Computed values

Task: estimate the r²SCAN+rVV10 result for tetragonal CsPt4Ge3 (space group P4/mmm, #123).
Answer: largest principal plasma frequency 4.11 eV and difference between the maximum and minimum plasma frequencies 1.86 eV

Q: What does r²SCAN+rVV10 give for orthorhombic ordered Na0.5Li0.5Te (space group Pmma, #51)?
A: The largest principal plasma frequency is 9.06 eV and the difference between the maximum and minimum plasma frequencies is 7.60 eV.

Q: What does r²SCAN+rVV10 give for 3R-TaS2 (space group R3m, #160)?
A: The largest principal plasma frequency is 2.79 eV and the difference between the maximum and minimum plasma frequencies is 2.28 eV.

Q: What does r²SCAN+rVV10 give for orthorhombic TaPtTe5 (space group Cmcm, #63)?
A: The largest principal plasma frequency is 4.19 eV and the mean plasma frequency ω_p,∥ parallel to the layers is 3.70 eV.

Task: estimate the r²SCAN+rVV10 result for silver subfluoride (Ag2F) (space group P-3m1).
Answer: largest principal plasma frequency 5.68 eV

Task: estimate the r²SCAN+rVV10 result for trigonal Pt3SbTe2 (space group P-3m1, #164).
Answer: largest principal plasma frequency 6.18 eV and mean plasma frequency ω_p,∥ parallel to the layers 6.18 eV

Q: What does r²SCAN+rVV10 give for trigonal TaPb4Se2 (space group P-3m1, #164)?
A: The largest principal plasma frequency is 6.44 eV and the difference between the maximum and minimum plasma frequencies is 3.19 eV.

Task: estimate the r²SCAN+rVV10 result for 1T-TaTe2 (space group P-3m1, #164).
Answer: largest principal plasma frequency 4.63 eV and mean plasma frequency ω_p,∥ parallel to the layers 4.63 eV

Task: estimate the r²SCAN+rVV10 result for rhombohedral Ca2N (space group R-3m, #166).
Answer: largest principal plasma frequency 3.39 eV and difference between the maximum and minimum plasma frequencies 2.49 eV

Q: What does r²SCAN+rVV10 give for tetragonal TaWTe (space group P4/nmm, #129)?
A: The largest principal plasma frequency is 4.56 eV and the mean plasma frequency ω_p,∥ parallel to the layers is 4.56 eV.

Task: estimate the r²SCAN+rVV10 result for hexagonal NiIr5 (space group P-6m2, #187).
Answer: largest principal plasma frequency 8.16 eV and difference between the maximum and minimum plasma frequencies 3.17 eV

Q: What does r²SCAN+rVV10 give for tetragonal TlTe (space group I4/mcm, #140)?
A: The largest principal plasma frequency is 3.51 eV and the difference between the maximum and minimum plasma frequencies is 2.28 eV.

Q: What does r²SCAN+rVV10 give for CaCu5-type LaCu5?
A: The largest principal plasma frequency is 6.57 eV and the difference between the maximum and minimum plasma frequencies is 2.47 eV.

Task: estimate the r²SCAN+rVV10 result for tetragonal TiAuCd6 (space group P4/nmm, #129).
Answer: largest principal plasma frequency 6.88 eV and difference between the maximum and minimum plasma frequencies 2.31 eV

Q: What does r²SCAN+rVV10 give for tetragonal CsAu3Cd4 (space group P4/mmm, #123)?
A: The largest principal plasma frequency is 4.74 eV and the difference between the maximum and minimum plasma frequencies is 0.48 eV.

Q: What does r²SCAN+rVV10 give for tetragonal PdGa5 (space group I4/mcm, #140)?
A: The largest principal plasma frequency is 6.95 eV and the difference between the maximum and minimum plasma frequencies is 3.08 eV.

Q: What does r²SCAN+rVV10 give for Li5Zn2Al5H4 (space group R-3m)?
A: The largest principal plasma frequency is 6.95 eV and the difference between the maximum and minimum plasma frequencies is 6.19 eV.

Task: estimate the r²SCAN+rVV10 result for LuRh3B2 (space group P6/mmm).
Answer: largest principal plasma frequency 7.50 eV and difference between the maximum and minimum plasma frequencies 4.64 eV

Q: What does r²SCAN+rVV10 give for orthorhombic W3NiB3 (space group Cmcm, #63)?
A: The largest principal plasma frequency is 4.42 eV and the anisotropy ratio of the plasma frequency (max/min) is 1.14.

Q: What does r²SCAN+rVV10 give for rhombohedral BaSrCu4Ga2 (space group R-3m, #166)?
A: The largest principal plasma frequency is 6.36 eV and the difference between the maximum and minimum plasma frequencies is 4.20 eV.

Task: estimate the r²SCAN+rVV10 result for tetragonal Sc2Mo3Si3 (space group I4/m, #87).
Answer: largest principal plasma frequency 2.51 eV

Q: What does r²SCAN+rVV10 give for tetragonal LuTaCN (space group P4/nmm, #129)?
A: The largest principal plasma frequency is 5.66 eV and the difference between the maximum and minimum plasma frequencies is 5.06 eV.

Q: What does r²SCAN+rVV10 give for CdI2-type IrTe2?
A: The largest principal plasma frequency is 5.47 eV and the difference between the maximum and minimum plasma frequencies is 1.50 eV.

Q: What does DFT (r2SCAN) give for triclinic Ni11P5 (space group P1, #1)?
A: The largest principal plasma frequency is 3.27 eV.

Q: What does r²SCAN+rVV10 give for ThRh3Ga2 (space group P6/mmm)?
A: The largest principal plasma frequency is 6.97 eV and the difference between the maximum and minimum plasma frequencies is 3.93 eV.

Task: estimate the r²SCAN+rVV10 result for hexagonal NdPt6B2 (space group P6/mmm, #191).
Answer: largest principal plasma frequency 5.63 eV and difference between the maximum and minimum plasma frequencies 0.39 eV

Q: What does r²SCAN+rVV10 give for SrIn2 (space group P63/mmc)?
A: The largest principal plasma frequency is 1.77 eV and the difference between the maximum and minimum plasma frequencies is 0.62 eV.

Q: What does r²SCAN+rVV10 give for tetragonal Ca3In4N3 (space group I4/mmm, #139)?
A: The largest principal plasma frequency is 6.47 eV and the difference between the maximum and minimum plasma frequencies is 4.59 eV.

Task: estimate the r²SCAN+rVV10 result for trigonal Nb6C3P2Cl2 (space group P-3m1, #164).
Answer: largest principal plasma frequency 4.81 eV and difference between the maximum and minimum plasma frequencies 3.92 eV

Q: What does r²SCAN+rVV10 give for orthorhombic Y2Ga3Ge3 (space group Amm2, #38)?
A: The largest principal plasma frequency is 5.94 eV and the difference between the maximum and minimum plasma frequencies is 2.76 eV.

Q: What does r²SCAN+rVV10 give for orthorhombic Lu2Ni2Pb (space group Cmmm, #65)?
A: The largest principal plasma frequency is 5.81 eV and the difference between the maximum and minimum plasma frequencies is 2.93 eV.

Task: estimate the r²SCAN+rVV10 result for PrPdIn (space group P-62m).
Answer: largest principal plasma frequency 4.32 eV and difference between the maximum and minimum plasma frequencies 1.33 eV